Computed values

Within r2SCAN with HSE06 band edges, a K interstitial (K_i) in KTaP2O6(P2O7) (P212121) (in the growth that favours it most) (remark: further charges may be stable) is found to have a defect formation energy E^f for a mid-gap Fermi level of 0.15 eV.
Na5MnI8 (Cmmm) was studied in r2SCAN with spin–orbit coupling, where its m_orb(Mn) for M ∥ a equals 0.044 Bohr magnetons.
Within r2SCAN with spin–orbit coupling, Cr3Ni12Zn (P4/mmm) is found to have a magnetocrystalline anisotropy energy per unit volume of 0.037 MJ/m³ and a magneto-crystalline anisotropy energy E_MCA of 0.010 meV per magnetic atom.
Sn substituting for Zn (SnZn) in indium gallium zinc oxide (R3m) was studied in r2SCAN with HSE06 band edges (remark: further charges may be stable), where its charge-state transition level (0/+1) referenced to the VBM equals 2.98 eV.
Within r2SCAN with spin–orbit coupling, KVMo2O8 (C2/c) is found to have a m_orb(V) for M ∥ [−0.89 0 1] of -0.042 Bohr magnetons, a m_orb(Mo) for M ∥ [−0.89 0 1] of -0.003 Bohr magnetons, a m_orb(V) for M ∥ [0.43 0 1] of -0.035 Bohr magnetons and a m_orb(Mo) for M ∥ [0.43 0 1] of -0.003 Bohr magnetons.
Within r2SCAN, CaCoIr (Imma) is found to have an EFG asymmetry (Co) of 0.56.
Within r2SCAN, Al5O3N3 (Pmm2) (remark: signs depend on the cell's orientation) is found to have a second-order non-linear optical coefficient d33 of 0.70 pm/V, a second-order non-linear optical coefficient d31 of -0.17 pm/V and a second-order non-linear optical coefficient d32 of 0.09 pm/V.
Within DD-RSH-CAM, In substituting for Sn (InSn) in Zr3Sn2Se8 (C2/m) (remark: further charges may be stable) is found to have a charge-state transition level (−1/+1) referenced to the VBM of 0.48 eV and a charge-state transition level (−1/+1) under the CBM of 0.38 eV.
Within r2SCAN, ordered Mg0.5Hg0.5S (Pmc21) is found to have an EFG tensor eigenvalue Vzz for Hg of -2.71 ×10²¹ V/m² and an EFG asymmetry (Hg) of 0.04.
S substituting for O (SO) in zircon-type scandium phosphate (I41/amd) (in the growth that favours it most) was studied in r2SCAN with HSE06 band edges, where its defect formation energy of the +3 charge state for EF at the valence band edge equals -1.31 eV.
Rb8Au2HgO (P-1) was studied in r2SCAN, where its EFG tensor eigenvalue Vzz for Au equals -13.6 ×10²¹ V/m², its EFG asymmetry (Au) equals 0.24, its magnitude of the Au quadrupole coupling constant equals 180 MHz, its highest NQR transition frequency for Au equals 90.9 MHz, its EFG tensor eigenvalue Vzz for Hg equals 24.3 ×10²¹ V/m² and its EFG asymmetry (Hg) equals 0.86.
Within r2SCAN, GeSi2O6 (C2/c) (at 300 K) is found to have a κL ∥ a (within one 100 nm grain) of 5.8 W/mK, a grain-interior phonon thermal conductivity parallel to b at 100 nm grain size of 3.3 W/mK and a lattice thermal conductivity κL of an individual 100 nm crystallite along the c axis of 5.5 W/mK.
Ti(TeO3)2 (P21/c) was studied in r2SCAN, where its m*_pol (electron) equals 1.7 m_0.
Co2Al (Cmcm) was studied in r2SCAN with spin–orbit coupling, where its magneto-crystalline anisotropy energy E_MCA equals 0.021 meV per magnetic atom and its μ₀H_K equals 0.52 T.
Li2Ag2TiS4 (I-42m) was studied in r2SCAN, where its root-mean-square displacement of lithium along the c axis at 298 K equals 0.150 Å, its root mean square atomic displacement (Li, ⊥ c, 298 K) equals 0.173 Å, its root-mean-square displacement of silver along the c axis at 298 K equals 0.201 Å, its root mean square atomic displacement (Ag, ⊥ c, 298 K) equals 0.153 Å, its root-mean-square displacement of titanium along the c axis at 298 K equals 0.110 Å and its root mean square atomic displacement (Ti, ⊥ c, 298 K) equals 0.088 Å.
Within r2SCAN with spin–orbit coupling, CoPt6Zn (P4/mmm) is found to have a mL(Co) with spins along the c direction of 0.033 Bohr magnetons and a m_orb(Co) for M ∥ a of 0.047 Bohr magnetons.
chromium monoboride (Pnma) was studied in r2SCAN with spin–orbit coupling, where its magnetocrystalline anisotropy energy per unit volume equals 0.27 MJ/m³ and its magneto-crystalline anisotropy energy E_MCA equals 0.028 meV per magnetic atom.
LaAuGaAl2 (Imm2) was studied in r2SCAN, where its magnitude of the Au quadrupole coupling constant equals 25.1 MHz and its highest NQR transition frequency for Au equals 14.5 MHz.
rhombohedral Sb2TeSe2 (0001) covered by tetragonal NbAs (001) was studied in r2SCAN+rVV10 (remark: this method failed a lab check: work of separation), where its work of separation W_sep equals 0.57 J m⁻².
amorphous Co89Zr11 was studied in r2SCAN (remark: a learned potential made the glass; the density missed its lab check), where its Young's modulus E equals 142.449 GPa, its mean coordination by solid-angle shells equals 12.565 and its mean bond length by solid-angle shells equals 2.589 Å.
Pt2NbGa (P63/mmc) was studied in r2SCAN, where its EFG tensor eigenvalue Vzz for Pt equals -1.14 ×10²¹ V/m² and its EFG asymmetry (Pt) equals 0.00.
Within r2SCAN+rVV10 shifted to the HSE06 gap, FrHCl6 (C2/m) is found to have a constringence of 21.
Free holes in monoclinic strontium carbide was studied in HSE06 with spin–orbit coupling, where its maximum S²σ/τ at 300 K equals 23 ×10¹⁰ W/(m K² s), its maximum S²σ/τ at 600 K equals 32 ×10¹⁰ W/(m K² s) and its maximum S²σ/τ at 900 K equals 32 ×10¹⁰ W/(m K² s).
Within r2SCAN+U, NiAlIrO6 (P-31c) is found to have an EFG tensor eigenvalue Vzz for Ir of 15.1 ×10²¹ V/m², an EFG asymmetry (Ir) of 0.00, a magnitude of the Ir quadrupole coupling constant of 298 MHz and a highest NQR transition frequency for Ir of 149 MHz.
Ta2Co3Si (P63/mmc) was studied in r2SCAN, where its elastic tensor component C12 equals 117 GPa.
K2IrH2F8 (P21/c) was studied in r2SCAN, where its calculated band gap with SOC equals 0.84 eV.
MgZr2Pt2 (P4/mbm) was studied in r2SCAN, where its EFG tensor eigenvalue Vzz for Pt equals 26.9 ×10²¹ V/m² and its EFG asymmetry (Pt) equals 0.14.
Within r2SCAN+rVV10, ordered ZnTe0.5Se0.5 (Cm) is found to have a Zn a-axis RMS displacement at 298 K of 0.117 Å, a u_rms(Zn) along b at 298 K of 0.120 Å, a root-mean-square displacement of zinc along the c axis at 298 K of 0.119 Å, a Te a-axis RMS displacement at 298 K of 0.102 Å, a u_rms(Te) along b at 298 K of 0.105 Å and a root-mean-square displacement of tellurium along the c axis at 298 K of 0.102 Å.
Within r2SCAN, MgH2Se2O8 (P21/c) (at 300 K) is found to have a 100 × τ_4ph⁻¹/τ_total⁻¹ for heat-carrying modes of 10 and a percentage of lattice thermal conductivity from wave-like tunnelling of 15.
Within r2SCAN, TaNbAuC (R3m) is found to have an EFG tensor eigenvalue Vzz for Au of -38.6 ×10²¹ V/m², an EFG asymmetry (Au) of 0.00, a magnitude of the Au quadrupole coupling constant of 510 MHz and a highest NQR transition frequency for Au of 255 MHz.
Within r2SCAN+rVV10, cubic Cr (100) covered by orthorhombic VB (010) is found to have a work of separation W_sep of 6.20 J m⁻² and a ΔΦ (film relative to the substrate) of -0.11 eV.
Within r2SCAN with HSE06 band edges, Ba substituting for In (BaIn) in c-indium(III) oxide (site 8a at 0 0 0) is found to have a 300 K emission peak width (FWHM) for capture of a CBM electron by the 0 charge state of 0.57 eV.